Computed values

CdZn3O4 (P3m1, No. 156) by a calculation of effective masses (r2SCAN on HSE06's structure, without spin-orbit coupling) => magnitude of the exchange splitting of the conduction band edge 0.00 eV, CB to CB+1 separation ΔE at the CBM k-point 2.60 eV, smallest energy separation to the next band among states near the valence band maximum 0.00 eV, lowest hole effective mass in any crystal direction 1.81 m₀, hole effective mass in the heaviest direction 13.06 m₀, energy separation between the VBM and the opposite-spin valence band edge 0.00 eV
LiBC4N4 (P-43m) by a calculation of effective masses (r2SCAN on HSE06's structure, without spin-orbit coupling) => magnitude of the exchange splitting of the conduction band edge 0.00 eV, CB to CB+1 separation ΔE at the CBM k-point 0.00 eV, smallest energy separation to the next band among states near the valence band maximum 0.00 eV, lowest hole effective mass in any crystal direction 7.02 m₀, hole effective mass in the heaviest direction 7.02 m₀, energy separation between the VBM and the opposite-spin valence band edge 0.00 eV
GaAl3N4 (Pm) by a calculation of effective masses (r2SCAN on HSE06's structure, without spin-orbit coupling) => magnitude of the exchange splitting of the conduction band edge 0.00 eV, CB to CB+1 separation ΔE at the CBM k-point 2.08 eV, smallest energy separation to the next band among states near the valence band maximum 0.00 eV, lowest hole effective mass in any crystal direction 1.08 m₀, hole effective mass in the heaviest direction 3.08 m₀, energy separation between the VBM and the opposite-spin valence band edge 0.00 eV
WSb14O24 (P1) by a calculation of effective masses (r2SCAN on HSE06's structure, without spin-orbit coupling) => magnitude of the exchange splitting of the conduction band edge 0.00 eV, CB to CB+1 separation ΔE at the CBM k-point 0.30 eV, smallest energy separation to the next band among states near the valence band maximum 0.04 eV, lowest hole effective mass in any crystal direction 16.99 m₀, energy separation between the VBM and the opposite-spin valence band edge 0.00 eV, vertical energy spacing from the valence band edge to the next band below 0.12 eV
Sr3Nb2O8 (R-3m, No. 166) by a calculation of effective masses (r2SCAN on HSE06's structure, without spin-orbit coupling) => magnitude of the exchange splitting of the conduction band edge 0.00 eV, CB to CB+1 separation ΔE at the CBM k-point 0.60 eV, smallest energy separation to the next band among states near the valence band maximum 0.00 eV, lowest hole effective mass in any crystal direction 2.58 m₀, hole effective mass in the heaviest direction 4.39 m₀, energy separation between the VBM and the opposite-spin valence band edge 0.00 eV
GaAlO3 (Pna2_1, No. 33) by a calculation of effective masses (r2SCAN on HSE06's structure, without spin-orbit coupling) => magnitude of the exchange splitting of the conduction band edge 0.00 eV, CB to CB+1 separation ΔE at the CBM k-point 2.40 eV, smallest energy separation to the next band among states near the valence band maximum 0.00 eV, lowest hole effective mass in any crystal direction 7.54 m₀, hole effective mass in the heaviest direction 23.5 m₀, energy separation between the VBM and the opposite-spin valence band edge 0.00 eV
K2PdC2 (P-3m1) by a calculation of effective masses (r2SCAN on HSE06's structure, without spin-orbit coupling) => magnitude of the exchange splitting of the conduction band edge 0.00 eV, CB to CB+1 separation ΔE at the CBM k-point 1.52 eV, smallest energy separation to the next band among states near the valence band maximum 0.00 eV, lowest hole effective mass in any crystal direction 0.28 m₀, energy separation between the VBM and the opposite-spin valence band edge 0.00 eV, vertical energy spacing from the valence band edge to the next band below 0.00 eV
Mg3ZnS4 (Pmn21) by a calculation of effective masses (r2SCAN on HSE06's structure, without spin-orbit coupling) => magnitude of the exchange splitting of the conduction band edge 0.00 eV, CB to CB+1 separation ΔE at the CBM k-point 0.99 eV, smallest energy separation to the next band among states near the valence band maximum 0.00 eV, lowest hole effective mass in any crystal direction 0.66 m₀, hole effective mass in the heaviest direction 2.65 m₀, energy separation between the VBM and the opposite-spin valence band edge 0.00 eV
GaAl2N3 (Cmc2_1, No. 36) by a calculation of effective masses (r2SCAN on HSE06's structure, without spin-orbit coupling) => magnitude of the exchange splitting of the conduction band edge 0.00 eV, CB to CB+1 separation ΔE at the CBM k-point 1.69 eV, smallest energy separation to the next band among states near the valence band maximum 0.02 eV, lowest hole effective mass in any crystal direction 0.51 m₀, hole effective mass in the heaviest direction 2.99 m₀, energy separation between the VBM and the opposite-spin valence band edge 0.00 eV
corundum-type Mg4Ta2O9 (P-3c1) by a calculation of effective masses (r2SCAN on HSE06's structure, without spin-orbit coupling) => magnitude of the exchange splitting of the conduction band edge 0.00 eV, CB to CB+1 separation ΔE at the CBM k-point 0.64 eV, smallest energy separation to the next band among states near the valence band maximum 0.00 eV, lowest hole effective mass in any crystal direction 2.71 m₀, hole effective mass in the heaviest direction 6.66 m₀, energy separation between the VBM and the opposite-spin valence band edge 0.00 eV
orthorhombic zirconium(IV) nitride by a calculation of effective masses (r2SCAN on HSE06's structure, without spin-orbit coupling) => magnitude of the exchange splitting of the conduction band edge 0.00 eV, CB to CB+1 separation ΔE at the CBM k-point 0.11 eV, smallest energy separation to the next band among states near the valence band maximum 0.16 eV, lowest hole effective mass in any crystal direction 0.63 m₀, hole effective mass in the heaviest direction 2.10 m₀, energy separation between the VBM and the opposite-spin valence band edge 0.00 eV
MgZn3S4 (P-43m, No. 215) by a calculation of effective masses (r2SCAN on HSE06's structure, without spin-orbit coupling) => magnitude of the exchange splitting of the conduction band edge 0.00 eV, CB to CB+1 separation ΔE at the CBM k-point 1.00 eV, smallest energy separation to the next band among states near the valence band maximum 0.00 eV, lowest hole effective mass in any crystal direction 0.94 m₀, hole effective mass in the heaviest direction 0.94 m₀, energy separation between the VBM and the opposite-spin valence band edge 0.00 eV
Aurivillius-phase barium bismuth tantalate (I4/mmm, No. 139) by a calculation of effective masses (r2SCAN on HSE06's structure, without spin-orbit coupling) => magnitude of the exchange splitting of the conduction band edge 0.00 eV, CB to CB+1 separation ΔE at the CBM k-point 0.11 eV, smallest energy separation to the next band among states near the valence band maximum 0.00 eV, lowest hole effective mass in any crystal direction 1.85 m₀, energy separation between the VBM and the opposite-spin valence band edge 0.00 eV, vertical energy spacing from the valence band edge to the next band below 0.02 eV
CuAu-ordered InGaP2 (P-4m2, No. 115) by a calculation of effective masses (r2SCAN on HSE06's structure, without spin-orbit coupling) => magnitude of the exchange splitting of the conduction band edge 0.00 eV, CB to CB+1 separation ΔE at the CBM k-point 0.64 eV, smallest energy separation to the next band among states near the valence band maximum 0.00 eV, lowest hole effective mass in any crystal direction 0.37 m₀, hole effective mass in the heaviest direction 0.48 m₀, energy separation between the VBM and the opposite-spin valence band edge 0.00 eV
wurtzite LiBr (P63mc) by a calculation of effective masses (r2SCAN on HSE06's structure, without spin-orbit coupling) => magnitude of the exchange splitting of the conduction band edge 0.00 eV, CB to CB+1 separation ΔE at the CBM k-point 2.02 eV, smallest energy separation to the next band among states near the valence band maximum 0.00 eV, lowest hole effective mass in any crystal direction 1.07 m₀, hole effective mass in the heaviest direction 3.57 m₀, energy separation between the VBM and the opposite-spin valence band edge 0.00 eV